Crystal  System  Functional  Remark  Molecular adsorption energy (negative if bound) [eV]
clean Cu(111) surface  bis(cyclopentadienyl)ruthenium adsorbed on a full inhibitor layer of acetylacetone (enol) (bound by Hacac → C5H7O2* + ½ H2; 2.7 per nm²), 1.48 nm² supercell  optB88-vdW//r2SCAN+rVV10  not checked against measurements; the inhibitors move aside, over an unknown barrier  -0.66